{"compound": "diamond cubic Si", "space_group": "Fd-3m", "system": "Sn on Si's site next to interstitial F, charge 0, spin 1/2, about Cs symmetry, nucleus: Si with 4 Si at 2.33 to 2.36 Å, 5.44 Å from the atom with the most spin", "method": "PBEsol on HSE06 geometries", "remark": "this charge is never the stable one; probably depends on the cell's size; the isotropic part lacks core polarization", "isotropic hyperfine interaction with the ²⁹Si nucleus [MHz]": -28.7, "silicon-29 dipolar hyperfine coupling constant (A∥ − A_iso)/2 [MHz]": -1.12}
{"compound": "OH-terminated amorphous SiO₂ (4.1 OH nm⁻²)", "system": "reaction [C6H4N3]* + MoO2Cl2 → Cl* + [C6H4N3]MoO2Cl at a full inhibitor layer of benzotriazole (bound by benzotriazole + OH* → C6H4N3* + H2O; 2.1 per nm²), 1.45 nm² surface unit cell", "method": "HSE06-D3(BJ)//r2SCAN+rVV10", "remark": "not checked against measurements; an unconfirmed saddle; one patch of a glass that a learned potential made; the slab has a lower form", "transition-state energy referenced to the reactants at infinite separation [eV]": 0.20, "barrier height measured from the adsorbed state [eV]": 1.40}
{"compound": "(Li, Ta)-codoped w-AlN with Li on 4.17% and Ta on 4.17% of cation sites", "system": "0 GPa, Al₄₄Li₂Ta₂N₄₈ quasirandom supercell, single configuration, one polar domain", "method": "r2SCAN+rVV10", "remark": "this method missed its lab check", "piezoelectric coefficient d33 [pm/V]": 7.2, "piezoelectric coefficient d31 [pm/V]": -2.8, "piezoelectric coefficient d15 [pm/V]": -2.6, "d33,f (clamped film, along c) [pm/V]": 5.36}
{"compound": "aluminium arsenide (AlAs)", "system": "fluorine on the arsenic site (F_As), charge state +2, off-center F, free-carrier scattering neglected, defect concentration 1×10²⁰ cm⁻³", "method": "PBEsol (partly with r2SCAN force constants) + T-matrix and Boltzmann transport", "remark": "the same calculation in r2SCAN missed its lab check on dopants that give free carriers; the defect's scattering is probably a little low", "mode-averaged phonon-defect scattering rate at 0.5 THz with only the interatomic force constants (IFCs) perturbed [ns⁻¹]": 0.11, "mode-averaged phonon-defect scattering rate at 1 THz with only the interatomic force constants (IFCs) perturbed [ns⁻¹]": 2.5, "mode-averaged phonon-defect scattering rate at 1.5 THz with only the interatomic force constants (IFCs) perturbed [ns⁻¹]": 27, "mode-averaged phonon-defect scattering rate at 2 THz with only the interatomic force constants (IFCs) perturbed [ns⁻¹]": 150, "mode-averaged phonon-defect scattering rate at 3 THz with only the interatomic force constants (IFCs) perturbed [ns⁻¹]": 110, "mode-averaged phonon-defect scattering rate at 4 THz with only the interatomic force constants (IFCs) perturbed [ns⁻¹]": 110}
{"compound": "bare anatase TiO2(101)", "system": "ordered monolayer of the carboxylic acid C13H10O2 (R-COOH → RCOO* + H*, R = biphenyl-4-yl, H* on a surface anion), 2.58 molecules per nm², 1 per cell", "method": "optB88-vdW on rev-vdW-DF2 geometries", "remark": "not checked against measurements", "ΔE_rxn per molecule (vs uncoated surface + gas, negative if favourable) [eV]": -2.16}
{"compound": "amorphous 2:2:1 indium-gallium-zinc oxide", "system": "In atom (bonded to 6 O at 2.09 to 2.43 Å), sample 1, generated by quenching, no defect introduced", "method": "DFT-r2SCAN", "remark": "such values missed their lab check, which had only other elements; a learned potential made the glass; the sign means little, as η is near 1", "¹¹⁵In quadrupole coupling C_Q (eQV_zz/h) [MHz]": -166, "η (EFG)": 0.95}
{"compound": "wurtzite ZnO with Li on 4.17% of the cation sites and Sc on 4.17% of the cation sites", "system": "stress-free, one quasi-random Zn44Li2Sc2O48 cell", "method": "DFT-PBEsol", "remark": "not checked against measurements", "piezoelectric coupling coefficient kt^2 [%]": 8.3}
{"compound": "F-43m InP host with bismuth incorporated at 3.12% of the phosphorus lattice positions (6.1×10²⁰ cm⁻³)", "system": "neutral dopants in a periodic supercell, lattice constants fixed at the undoped r2SCAN+rVV10 values, without SOC", "method": "HSE06 on r2SCAN geometries", "remark": "this method missed its lab check", "computed change in the gap between the host-like VBM and CBM on doping [eV]": -0.112}
{"compound": "4H-carborundum", "space_group": "#186", "system": "vacancy–fluorine defect pair (V_C–F_C), 4H polytype, charge +2, spin 1/2, on the quasi-cubic site of C and the quasi-cubic site of C, about C1 symmetry, nucleus: Si with 2 C at 2.01 to 2.04 Å and 3 Si at 2.35 to 2.65 Å, 2.65 Å from the atom with the most spin", "method": "DD-PBE0 on HSE06 geometries", "Voronoi atomic spin population ρ [electrons]": 0.104}
{"compound": "zinc-blende SiGe", "system": "gallium in an interstitial position (Gaᵢ), ordered phase of the alloy, lowest-energy point on the hopping path", "method": "DFT-HSE06", "remark": "not checked against measurements", "principal value of the isotropic elastic dipole tensor, P, for q = +1 and EF = E_VBM (positive = expansive) [eV]": 9.7}
{"compound": "amorphous InZnO_x (In/Zn = 1/3)", "system": "O atom (bonded to 1 In and 3 Zn; 3.58 Å from the defect) at interstitial H (charge +1; as a hydroxyl; nearest metals Zn at 2.5 Å, Zn at 2.5 Å, Zn at 2.6 Å, Zn at 2.6 Å and Zn at 2.6 Å)", "method": "LAK on r2SCAN geometries", "remark": "such values missed their lab check; a learned potential made the glass; includes a lasting rearrangement of the glass", "¹⁷O QCC (C_Q) [MHz]": 2.42}
{"compound": "Rh adatom on MnP-structured RhSi(011) with Si termination", "system": "ideal bulk truncation, energetically most favorable termination", "method": "PBEsol + transition-state theory with r2SCAN vibrations", "remark": "the same calculation in r2SCAN missed its lab check on pure metals' adatoms", "lg D_defect (D in cm²/s, 300 °C, ⊥ [100])": -13.2, "common logarithm of the surface mass-transport product δD (cm³/s) across [100] in stoichiometric material at 100 °C": -45.4, "common logarithm of the surface mass-transport product δD (cm³/s) across [100] in stoichiometric material at 300 °C": -32.8, "common logarithm of the surface mass-transport product δD (cm³/s) across [100] in stoichiometric material at 400 °C": -29.3}